Calculated properties

Formula  Space group  Method  Remark  Result
CoBr2·2H2O  C2/m, No. 12  r2SCAN+U+rVV10 shifted to the HSE06 gap  -  refractive index at 589 nm (along b) 1.74; refractive index at 589 nm (at 37° from a) 1.81; refractive index at 589 nm (at 45° from c) 1.85
HfZn3  Cmcm  r²SCAN  -  field gradient Vzz (Hf) -13.3 ×10²¹ V/m²; field gradient's asymmetry (Hf) 0.02; quadrupole coupling size (Hf) 1082 MHz; highest NQR line (Hf) 232 MHz
PbCH5SBr3  Pm, No. 6  r²SCAN  -  formation energy -0.46 eV/atom
CsPb2MnBr8  P-1, No. 2  HSE06  -  theoretical band gap 0.00 eV
CeRhC2  P43, No. 78  r²SCAN  -  states at the Fermi level 0.25 per eV per atom
Na2CdSnCl6  R3, No. 146  HSE06  -  theoretical band gap 3.77 eV
SrAu6In2Al2  C2/m, No. 12  r²SCAN  -  field gradient Vzz (Sr) 3.26 ×10²¹ V/m²; field gradient's asymmetry (Sr) 0.17; quadrupole coupling size (Sr) 24.0 MHz; highest NQR line (Sr) 4.00 MHz; field gradient Vzz (In) 8.26 ×10²¹ V/m²; field gradient's asymmetry (In) 0.06
TbPtSn  Pnma, No. 62  r²SCAN  metallic, and in good metals electrons carry most of the heat  electronic thermal conductivity by Wiedemann Franz at 300 K 19 W/(m K); bulk over shear modulus 2.58; longitudinal sound speed 3.89 km/s; transverse sound speed 1.97 km/s; mean sound speed 2.21 km/s; Debye temperature 235 K; minimum lattice thermal conductivity 0.56 W/(m K)
C15H19N  P-1, No. 2  r2SCAN+rVV10  -  energy above hull 134 meV/atom; cohesive energy 4.76 eV/atom; density 1.23 g/cm³
Ba2CaRuO6  Fm-3m, No. 225  r²SCAN  -  highest NQR line (O) 0.686 MHz
MnPd7  Cmmm, No. 65  r²SCAN  -  bulk modulus 173 GPa
Np(PO4)F  C2/m, No. 12  HSE06  -  theoretical band gap 3.70 eV
CaLaRh2  Fm-3m  r²SCAN  -  interband ε2 (0.5 eV) 47; interband ε2 (0.75 eV) 43; interband ε2 (1 eV) 38; interband ε2 (1.25 eV) 21; interband ε2 (1.5 eV) 16; interband ε2 (2 eV) 12
ZnCr2O(PO4)2  Pnma, No. 62  r2SCAN+U  -  mean Bader charge (Zn) 1.47 e; mean Bader charge (Cr) 1.94 e; mean Bader charge (P) 3.88 e; mean Bader charge (O) -1.46 e
HfTiInC  P63mc, No. 186  r²SCAN  -  reflectance (450 nm) 47 %; reflectance (550 nm) 52 %; reflectance (633 nm) 51 %; reflectance (650 nm) 50 %
C10H9BrN4OS  P-1, No. 2  r2SCAN+rVV10  -  electrons per atom (filled shells, C 2p) 2.6; band centre from the valence band top (filled shells, C 2p) -5.44 eV; electrons per atom (filled shells, H 1s) 0.6; band centre from the valence band top (filled shells, H 1s) -6.35 eV; electrons per atom (filled shells, O 2p) 4.6; band centre from the valence band top (filled shells, O 2p) -5.03 eV